Computed values

CHCCHCHCC/Mo(110) adsorption system
functional: rev-vdW-DF2
remark: this method missed its lab check
formation energy (against CH4(g) and H2(g)): 4.18 eV

Al₀.₇₅Sc₀.₂₅N in the rock-salt (B1) structure with O replacing 12.5% of the anions and 4.17% of the cation sites left vacant for charge compensation, fully relaxed Al₃₄Sc₁₂N₄₂O₆ supercell, one special quasi-random structure
functional: HSE06 on r2SCAN+rVV10 geometries
remark: the same calculation in r2SCAN+rVV10 missed its lab check
energy relative to the wurtzite phase: 145.5 meV per formula unit

clean Ir(111) surface, surface Ir atom (bonded to 9 Ir, and to Co of the adsorbate; level with the adsorbate-free surface's top heavy atom; one of 3 alike) beside reacted CoCp(CO)2 (split into C5H5Co (on Ir) and 2 × CO (on Ir)), adsorbate coverage of 0.98 per nm²
functional: RPBE ΔSCF on r2SCAN+rVV10 geometries
remark: its lab check passed, but had no case like this; other products may be lower
core-level Ir 4f7/2 binding energy (from the Fermi level, calibrated to one measured line): 60.46 eV
core-level Ir 4f7/2 binding-energy shift (relative to the substrate's own line): -0.34 eV

Ti-adatom-covered C49-TiSi₂(021) (Si-terminated, axes a < c < b), 1.36 nm² of surface per periodic cell
functional: rev-vdW-DF2
remark: not checked against measurements; lies above a mixture of thinner and denser layers in rev-vdW-DF2
mean formation energy per adsorbate (8.8 per nm², against Ti(s)): -0.05 eV

t-ZrO₂, Naᵢ
functional: HSE06
remark: a lower state may be missing; this method missed its lab check on levels
zero phonon line (hole capture at charge 0): 5.51 eV
relaxation energy (hole capture at charge 0): 0.89 eV
mean phonon energy (hole capture at charge 0): 72 meV
lower bound on the Huang Rhys factor (hole capture at charge 0): 12.3
classical barrier to nonradiative capture (hole capture at charge 0): 6.03 eV
emission peak if radiative (hole capture at charge 0): 4.63 eV

elementary step Ti(CH₃)Cl₃* + H* → TiCl₃* + CH₄* on N/Ti-terminated TiN(100)
functional: harmonic transition-state theory on RPBE//rev-vdW-DF2
log10 of the forward rate constant in s⁻¹ (200 °C, per site at unit coverages): 9.2
log10 of the forward rate constant in s⁻¹ (300 °C, per site at unit coverages): 9.9
log10 of the forward rate constant in s⁻¹ (400 °C, per site at unit coverages): 10.3
log10 of the backward rate constant in s⁻¹ (300 °C, per site at unit coverages): 4.6

Sr2N (space group R-3m), r2SCAN structure
functional: PBEsol
remark: without dispersion, so weakly bound layers or chains may lie too far apart
ballistic conductance per area (across the (0001) plane): 0.0847 ×10¹⁵ S/m²
ballistic conductance per area (across the (10-10) plane): 0.251 ×10¹⁵ S/m²
ballistic conductance per area (across the (11-20) plane): 0.251 ×10¹⁵ S/m²
ballistic conductance per area (across the (10-11) plane): 0.249 ×10¹⁵ S/m²

atomic Cl adsorbed on Si-terminated ZrSi2(021) (axes c < a < b)
functional: optB88-vdW//rev-vdW-DF2
remark: the same calculation in rev-vdW-DF2 missed its lab check
adsorption energy (negative if bound): -3.90 eV
formation energy (against HCl(g) and H2(g)): -1.70 eV

gaseous NbOF, name: fluorooxoniobium
functional: ωB97M-V//ωB97X-D3(BJ)
remark: a ground state's spin is unsure; spin-contaminated
change in the anion's energy on relaxing from the neutral's geometry: -0.18 eV

hydroxylated monoclinic HfO₂(-111) with terminal and bridging OH densities of 2.3 and 2.3 nm⁻² respectively, band of the Hf-Cl stretch of Cl bonded to Hf (mixed with the skeletal bend at Hf bonded to three Cl and three O; skeletal bend at Hf bonded to Cl and six O; one mode per cell) at the reacting site before the step O-H* + O-HfCl3* → (O)2HfCl2* + HCl (earlier: HfCl4 binds at O-H and loses Cl as HCl), cell covering 1.3 square nanometres
functional: r2SCAN+rVV10
remark: such values missed their lab check in r2SCAN+rVV10; less sure, as it couples to atoms that were held
harmonic wavenumber: 360 cm-1
harmonic wavenumber with D in place of H: 358 cm-1

cyclo-BBB adsorbed on Ru(10-15)
functional: optB88-vdW//rev-vdW-DF2
remark: the same calculation in rev-vdW-DF2 missed its lab check
formation energy (against BH3(g) and H2(g)): -3.82 eV

amorphous InGaZnO4 of low density (5.53 g/cm³), O atom (bonded to 2 Ga and 1 Zn at 1.87 to 1.99 Å), defect-free, quenched sample 4
functional: LAK on r2SCAN geometries
remark: such values missed their lab check; a learned potential made the glass
quadrupole coupling C_Q of ¹⁷O: 3.52 MHz